Simulation summary

When the (010) surface of orthorhombic CoTe2 in Pnnm (ending in Te over Co) is calculated with r2SCAN, the work function is 4.66 eV.
We ran r²SCAN with HSE06 band edges on the $\mathrm{Si_{V}}$ defect in tetragonal zircon BiVO$_4$ in I4$_1$/amd (at the chemical potential limit most favorable to the defect) (remark: further charges may be stable) and found that its formation energy with Fermi level at valence band top (charge +1) is 2.36 eV, its formation energy with Fermi level at valence band top (charge 0) is 1.75 eV and its formation energy with Fermi level at valence band top (charge -1) is 2.13 eV.
When a (110)-oriented As1 Cu3 S3 Se1 surface in Cm (Se-terminated, with Cu beneath) is calculated with r2SCAN, the work function is 5.56 eV.
When a (110)-oriented spinel Tm$_2$MgSe$_4$ surface (terminated by a half layer of Tm, with Se beneath) is calculated with r²SCAN+rVV10 (remark: 4f levels left out), the filled surface states above valence top is 0.97 eV and the tensile surface stress averaged over directions is 0.7 N/m.
When the $\mathrm{Mg_{Zn}}$ defect in Mg2 S1 Se2 Zn1 in Cmc2$_1$ (at the chemical potential limit most favorable to the defect) is calculated with r²SCAN with HSE06 band edges, the formation energy with Fermi level at valence band top (charge +1) is -0.18 eV and the formation energy with Fermi level at valence band top (charge 0) is -0.10 eV.
When the $\mathrm{v_{Sc}}$[0] defect in Hg1 Sc1 Sm1 Tl1 in F$\bar{4}$3m (Sc-rich) is calculated with r2SCAN, the formation energy is 1.13 eV.
When the $\mathrm{Pr_{Sn}}$ defect in Se8 Sn2 Zr3 in C2/m is calculated with HSE06 (remark: 4f levels left out), the transition level above valence band (+1/0) is 0.90 eV and the transition level below conduction band (+1/0) is 0.00 eV.
When the $\mathrm{Ho_{La}}$ defect in In1 La1 S3 in Pnma (at the chemical potential limit most favorable to the defect) is calculated with r²SCAN with HSE06 band edges, the formation energy with Fermi level at valence band top (charge +2) is -0.49 eV, the formation energy with Fermi level at valence band top (charge +1) is 0.49 eV and the formation energy with Fermi level at valence band top (charge 0) is 0.78 eV.
We ran r²SCAN+rVV10 with HSE06 band edges on interstitial Fe in ZnTe in F-43m (in the growth that favours it most) and found that its formation energy with Fermi level in mid gap is 2.48 eV.
When a (211)-oriented Th2 Tl1 surface in I4/mcm (Tl-terminated, with Th beneath) is calculated with r2SCAN, the outer atoms move out from slab middle (Tl) is 0.12 Å.
When GaGeCl in Cmcm is calculated with r²SCAN+rVV10, the energy above hull is 16 meV/atom, the cohesive energy is 3.41 eV/atom and the density is 4.08 g/cm³.
When a random substitutional alloy of Hf$_{0.9}$Zr$_{0.1}$S$_3$ in P2$_1$/m is calculated with r²SCAN+rVV10, the formation energy is -1.40 eV/atom.
When the $\mathrm{N_{C}}$–$\mathrm{P_{C}}$ complex in 4H-SiC is calculated with HSE06, the binding energy (positive if they attract) (Fermi level at the valence band's top) is -0.44 eV, the binding energy (positive if they attract) (Fermi level at mid-gap) is -0.44 eV, the binding energy (positive if they attract) (Fermi level at the conduction band's bottom) is 0.50 eV and the binding energy (positive if they attract) (between neutral defects) is 0.50 eV.
When F on Se's site in HfSe3 in P21/m (site 2e at 0.74 0.25 0.45, in the growth that favours it most) is calculated with r²SCAN+rVV10 with HSE06 band edges, the formation energy with Fermi level at valence band top (charge +1) is 0.86 eV and the formation energy with Fermi level at valence band top (charge 0) is 1.76 eV.
We ran r²SCAN+rVV10 on a (0001)-oriented Gd$_2$(C$_3$H$_2$O$_6$)$_3$·6H$_2$O surface in R32 (terminated by 3 H, with 3 H, 3 O and Gd beneath) and found that its outer atoms move out from slab middle (H) is -0.72 Å.
When a (001)-oriented Cl1 O1 Sm1 surface in P4/nmm (Cl-terminated, with Sm beneath) is calculated with r2SCAN, the surface energy is 0.24 J/m2.
We ran HSE06 on the (001) surface of Li3RhH6 in Pnma (ending in H over half a plane of Li and 2 H, from the bulk band edges) and found that its electron affinity is 2.46 eV.
When the (001) surface of CsHSO4 in P21/c (ending in H over O) is calculated with r2SCAN, the outer atoms move out from slab middle (H) is -0.67 Å.
When a (100)-oriented Ir2 Y5 surface in C2/c (Y-terminated, with Ir beneath) is calculated with r2SCAN, the surface energy is 1.09 J/m2.
When a (001)-oriented Ca1 Pt1 Si1 surface in Pnma (Ca-terminated, with Pt beneath) is calculated with r2SCAN, the tensile surface stress averaged over directions is 2.0 N/m.
We ran r²SCAN+rVV10 on K2AgSbCl8 in P-1 and found that its nearest neighbours (Ag–Cl) is 2.37 Å, its nearest neighbours (Sb–Cl) is 2.37 Å and its nearest neighbours (K–Cl) is 3.08 Å.
We ran HSE06 on the $\mathrm{S_{O}}$ defect in Al2 O3 in Pna2$_1$ (Wyck. 4a, frac. coords. 0.02 0.82 0.13) (remark: further charges may be stable) and found that its transition level above valence band (+4/+2) is 1.02 eV, its transition level below conduction band (+4/+2) is 5.98 eV, its transition level above valence band (+2/0) is 1.61 eV and its transition level below conduction band (+2/0) is 5.39 eV.
When the $\mathrm{O_{i}}$ defect in ordered Cd$_{0.25}$Zn$_{0.75}$O in Pmn2$_1$ (at the chemical potential limit most favorable to the defect) is calculated with r²SCAN with HSE06 band edges, the formation energy with Fermi level in mid gap is 2.52 eV.
When the $\mathrm{Mg_{Si}}$–$\mathrm{K_{i}}$ complex in low quartz (SiO$_2$) is calculated with HSE06 (remark: shallow levels aren't counted), the lowest stable charge is -1 e.
We ran HSE06 on the $\mathrm{Sr_{Cs}}$ defect in Cs3 H5 Zn1 in I4/mcm (Wyckoff site 8h, x = 0.18, y = 0.68, z = 0) and found that its transition level above valence band (+1/0) is 3.61 eV, its transition level below conduction band (+1/0) is 0.10 eV, its transition level above valence band (0/-1) is 3.64 eV and its transition level below conduction band (0/-1) is 0.06 eV.
We ran r2SCAN on the (11-20) surface of Ba2Mg12Sn7 in P-3 (ending in Mg over Sn, from the bulk band edges) and found that its electron affinity is 3.44 eV.
We ran r²SCAN+rVV10 with HSE06 band edges on the $\mathrm{v_{Se}}$ defect in ordered SrSe$_{0.75}$S$_{0.25}$ in P4/mmm (Wyckoff 1c, x = 0.5, y = 0.5, z = 0) (remark: further charges may be stable) and found that its emission width at 300 K (electron capture at charge +2) is 0.39 eV.
When a (110)-oriented stannite Cu$_2$HgGeS$_4$ surface in I$\bar{4}$2m (terminated by a half layer of Cu, with S beneath) is calculated with r2SCAN, the surface energy is 0.57 J/m2.
When Cl on O's site in Sm2O2(CN2) in P-3m1 is calculated with r²SCAN with HSE06 band edges (remark: further charges may be stable), the unpaired electrons (charge +1) is 0.00, the unpaired electrons (charge 0) is 1 and the unpaired electrons (charge -1) is 0.00.
When a self-trapped electron polaron in beta-Y$_2$Si$_2$O$_7$ in C2/m is calculated with r2SCAN (remark: no self-trapped carrier was found), the trapping energy is 0.00 eV.
When the $\mathrm{P_{In}}$ defect in In2 P4 Sr3 in Pnnm is calculated with r²SCAN+rVV10 with HSE06 band edges (remark: further charges may be stable), the zero phonon line (hole capture at charge -2) is 1.07 eV, the relaxation energy (hole capture at charge -2) is 0.39 eV, the mean phonon energy (hole capture at charge -2) is 22 meV, the classical barrier to nonradiative capture (hole capture at charge -2) is 0.30 eV, the emission peak if radiative (hole capture at charge -2) is 0.68 eV and the emission width at 300 K (hole capture at charge -2) is 0.34 eV.
We ran r2SCAN on a (110)-oriented Be1 Hg1 S2 surface in I$\bar{4}$2d (S-terminated, with HgBe beneath) and found that its tensile surface stress averaged over directions is 0.4 N/m.